According to r2SCAN+U, tetragonal BaCeTi<sub>2</sub>O<sub>5</sub> (P4/mmm) has a barium 5d density of states at the Fermi energy per eV per barium atom of 0.026, a cerium 5d density of states at the Fermi energy per eV per cerium atom of 0.18, a cerium 4f density of states at the Fermi energy per eV per cerium atom of 0.17, a titanium 3d density of states at the Fermi energy per eV per titanium atom of 0.83 and an oxygen 2p density of states at the Fermi energy per eV per oxygen atom of 0.055.
According to HSE06 hybrid DFT, rhombohedral LaY<sub>2</sub>Co<sub>9</sub> (R-3m) has a calculated bandgap energy of 0.00 eV.
According to r2SCAN meta-GGA, orthorhombic ScRh<sub>4</sub>Si<sub>2</sub> (Pnma) has a per-atom electron population of the occupied Sc(3d) states of 1.7, an occupied Sc 3d band center relative to the Fermi level of -2.73 eV, a per-atom electron population of the occupied Rh(4d) states of 8.4, an occupied Rh 4d band center relative to the Fermi level of -3.00 eV, a per-atom electron population of the occupied Si(3p) states of 2.7 and an occupied Si 3p band center relative to the Fermi level of -4.51 eV.
At the r2SCAN meta-GGA level, trigonal K<sub>3</sub>LuV<sub>2</sub>O<sub>8</sub> (P-3m1) shows a pressure derivative of the band gap of 8.0 meV/GPa, a calculated ∂E<sub>g</sub>/∂(ln V) of -0.41 eV, a calculated dE_g^dir/d ln V of 0.09 eV and a bulk modulus under hydrostatic loading of 50.9 GPa.